## PrZn2 [Imma]
DFT (r2SCAN) results
density of states at the Fermi energy: 0.82 per eV per atom

## EuPt2 [Fd-3m]
DFT (r2SCAN) results
density of states at the Fermi energy: 1.00 per eV per atom